{"compound": "orthorhombic AlAuY2", "space_group": "No. 38", "method": "DFT-r2SCAN", "4d-projected local density of states at the Fermi level per eV per yttrium atom": 0.89, "5d-projected local density of states at the Fermi level per eV per gold atom": 0.081, "3p-projected local density of states at the Fermi level per eV per aluminum atom": 0.47}
{"compound": "orthorhombic B5BaF3O7", "space_group": "No. 36", "method": "DFT-r2SCAN", "heat of formation [eV atom⁻¹]": -2.9}
{"compound": "orthorhombic Ag5F2O4V", "space_group": "No. 38", "method": "DFT-r2SCAN", "m_e* [m_e]": 1.50}
{"compound": "Ti5CrRu6", "space_group": "Immm", "method": "DFT-r2SCAN", "⟨V_Bader⟩(Ti) [Å3]": 9.0, "⟨V_Bader⟩(Cr) [Å3]": 10.6, "⟨V_Bader⟩(Ru) [Å3]": 19.2}
{"compound": "monoclinic Cr4Gd3LaO12", "space_group": "No. 6", "method": "r2SCAN+U", "mean atomic volume [Å3/atom]": 11}
{"compound": "scheelite-type GeO4U", "method": "r2SCAN+U", "C16 [GPa]": 24.5}
{"compound": "Tl4WF6", "space_group": "P4/mnc", "method": "r2SCAN+U", "mean atomic volume [Å3/atom]": 22}
{"compound": "zircon-type GdO4V", "method": "DFT-r2SCAN", "mean atoms-in-molecules (AIM) charge on Gd [e]": 2.25, "mean atoms-in-molecules (AIM) charge on V [e]": 2.27, "mean atoms-in-molecules (AIM) charge on O [e]": -1.13}